Simulation summary

## triclinic NaWS3 in P-1
G0W0 with spin-orbit coupling results
calculated energy gap: 2.47 eV